compound  system  functional  remark  transition level above valence band of amorphous InGaZnO4 (+3/+2) [eV]
Ga interstitial near the interface of noncrystalline SiO2 on noncrystalline InGaZnO4 (model 2)  0.5 Å into the amorphous InGaZnO4 from interface 2, bonded to 5 O at charge +3, bonded to 1 In + 3 O at charge +1  HISS  one site in one model; one charge is only metastable; the glass itself may hold the carrier; includes a wider rearrangement of the stack; the defect moves or rebonds away from this site; not converged with the cell's size; its depth differs with its charge; the same calculation in HSE06 missed its lab check  4.52